We ran rev-vdW-DF2//r²SCAN+rVV10 on trimethyl(pyrrolidino)silane adsorbed on α-cristobalite SiO2(101) with 4.9 single silanols per nm² (associative (non-dissociative) adsorption at 0.61 nm⁻²) (remark: the same calculation in r2SCAN+rVV10 missed its lab check) and found that its adsorption energy E_ads (negative = exothermic) is -1.01 eV.